β-Ga2O3 (C2/m), Be on Ga's site next to In on Ga's site, charge -1, on the Ga site with 4 O at 1.84 to 1.87 Å and the Ga site with 6 O at 1.94 to 2.07 Å, atom: O with 1 Be at 1.65 Å, 1 Ga at 1.91 Å and 1 In at 2.08 Å, 1.7 Å from the defect; r²SCAN; Bader charge of O (ground state): -1.41 e; change in the Bader charge of O (from the perfect crystal): -0.11 e
one niobium atom on an unsupported 1T-TiS<sub>2</sub> monolayer with two sulfur vacancies, one on each side, at the closest possible distance, where it lands, in a periodic sheet of 46 atoms; r2SCAN+rVV10; work function (on the atom's side): 5.10 eV
RhAl(110)/O-terminated α-quartz SiO<sub>2</sub>(0001) coincidence interface with Cu substituted on Al sites, one solute atom per 1.25 nm², matched at 10:6 surface cells, rotated by 0°, SiO2 strained by 0.9% and -1.1%; r²SCAN (remark: not checked against measurements; an idealized interface, with no sites tried inside the SiO2; the partner has distorted; the conductor would break within itself first; the fracture surfaces are metastable; the bare oxygen-rich face may have a lower form); free-surface segregation energy from a substitutional site in bulk RhAl (negative if bound) (solute on the RhAl fracture surface): -0.42 eV
(2×1)-reconstructed Ge(100) surface with one Ge–SH and one Ge–H per dimer, all Ge–SH on the same side of the row, O atom (in ClMoO2; bonded to Mo; one of 2 alike) of the adsorbed product of the step S-H* + MoO2Cl2 → S-MoO2Cl* + HCl, coverage 0.78 per nm²; PBEsol ΔSCF on r2SCAN+rVV10 geometries (remark: its lab check passed, but had no case like this; the product may have lower forms; less sure, as electrons probably drifted into a level that the hole pulls down); core-level O 1s binding energy (from the vacuum level of the adsorbate-free surface, calibrated to one measured line): 535.59 eV
hexagonal La<sub>2</sub>O<sub>3</sub>, complex of silicon replacing lanthanum and yttrium replacing lanthanum (Si<sub>La</sub>–Y<sub>La</sub>), charge 0, spin 1/2, about Cs symmetry, nucleus: La with 7 O at 2.35 to 2.76 Å, 3.98 Å from the atom with the most spin, mean of 2 alike; DD-PBE0 on HSE06 geometries (remark: this charge is never the stable one; the isotropic part lacks core polarization); isotropic ¹³⁹La hyperfine coupling a: 25.6 MHz; axial ¹³⁹La hyperfine coupling b (A∥ = a + 2b): -0.45 MHz
N at the Σ7 (321) symmetric tilt boundary with a [-111] tilt axis in fcc iridium, interstitial, 3.62 solute atoms per nm²; PBEsol + Landauer transport (remark: the same calculation in r2SCAN missed its lab check on pure metals' clean boundaries; may not be converged); specific resistance added to the clean boundary's: -0.055 fΩ m²; specific resistance: 0.669 fΩ m²; mean electron reflection probability: 57.4 %; Landauer conductance per area: 0.8586 ×10¹⁵ S/m²
single Ga adatom on clean tetragonal W<sub>2</sub>N(001) (β-Mo<sub>2</sub>N structure); r2SCAN+rVV10 (remark: this method missed its lab check on barriers; the slab's magnetism may be an artefact; the surface is metastable, as it has a lower form); hopping diffusion barrier in the easiest direction: 1.011 eV
Cu(Me-amd) adsorbed on Al-terminated θ-CuAl2(001) precovered with 16.4 H per nm², 1.46 nm² cell, Me-amd: N,N'-dimethylacetamidinate; rev-vdW-DF2 (remark: the surface itself rearranges; the layer rearranges into a higher form than its reference, and a lower one may exist; an adsorbed state may be short-lived; it may split as it lands; the search may have missed a lower arrangement of the layer; may include a further rebuilding of the surface); shortest bond from adsorbate Cu to surface Al: 2.38 Å; shortest bond from adsorbate Cu to surface Cu: 2.50 Å; shortest bond from adsorbate N to surface Al: 2.00 Å; longest C-N bond length within the adsorbate: 1.48 Å; C-C bond length within the adsorbate: 1.50 Å; Cu-N bond length within the adsorbate: 2.10 Å